Calculated properties

Crystal; Symmetry; Method; Remark; Speed of sound (shear waves, polycrystal) [km s⁻¹]; θ_D from elastic constants [K]
AsS₂Sc; P1; DFT-PBEsol; -; 2.216; 260.2
AgCl₆NaPbSn; R3; DFT-PBEsol; -; 1.099; 123.2
CdIrF6; R-3; DFT-PBEsol; -; 1.484; 203.2
Ni₅PdTi₂; C222; EAM (force field); -; 1.877; 268.8
AlCdLiTe₃; Cm; GAM; -; 1.729; 176.9
Ga3Al4As7; R3m; DFT-PBEsol; -; 3.060; 357.1
CHf₆NO; P312; MACE-MPA-0 (machine-learned potential); -; 2.631; 349.7
CoNi₂Ru₃Sc₆; I4mm; SevenNet-l3i5 (machine-learned potential); -; 2.313; 307.2
Ag₂Cu₂Ti₃Zr; I4mm; EAM (force field); doubtful: it relaxed to a cell whose proportions differ from the given one's by over 8%; 2.060; 269.6
Y2Si2S7; C2/m; DFT-PBEsol; -; 2.734; 316.9
Ba₆Ca₃Mg₂Sr; Imm2; PET-OMAD-S (machine-learned potential); -; 1.381; 129.3
AgCuSe₃Si; P2₁; PET-OMat-S (machine-learned potential); -; 1.927; 225.7